Calculations on aqueous [Ca(C4H4O6)(OH)(H2O)5]⁻ (pentagonal bipyramidal, singlet, ligand bound by 1 carboxyl O, protonated at alcohol O ×2; ligand, in any protonation state: L-tartrate) with B3LYP-D4/C-PCM with 12 explicit outer waters yield an average Ca–O(carboxyl) bond length of 2.442 angstrom, an average Ca–O(hydroxide) bond length of 2.298 angstrom, an average Ca–Ow bond distance of 2.496 angstrom, a number of hydrogen bonds accepted from the solute by outer-shell water molecules of 7 and a nHB accepted from outer-shell waters of 10.